Simulation summary

| crystal | functional | log10 kf(200 °C) in s⁻¹ | log10 kf(300 °C) in s⁻¹ | log10 kf(400 °C) in s⁻¹ | common logarithm of the rate constant of the back reaction in s⁻¹ per site, at 300 °C and unit coverages |
|---|---|---|---|---|---|
| elementary step Mo(CH3)Cl* + * → MoCl* + CH3* on Mo(110) | harmonic transition-state theory on RPBE//rev-vdW-DF2 | 1.9 | 3.8 | 5.1 | 5.3 |